* MgZn(SO$_4$)$_2$ in P2$_1$/c: r2SCAN meta-GGA (remark: has imaginary modes) high-frequency dielectric constant 2.66, index of refraction 1.63, Δn 0.015, below-gap reflectance 0.058, electronic polarizability α$_e$ 11.7 Å³ per formula unit, frequency of the highest polar LO mode 1274 cm⁻¹
* MgS$_2$O$_7$ in P$\bar{1}$: r2SCAN meta-GGA high-frequency dielectric constant 2.23, phonon contribution to the static permittivity 2.18, index of refraction 1.49, Δn 0.038, below-gap reflectance 0.039, electronic polarizability α$_e$ 9.39 Å³ per formula unit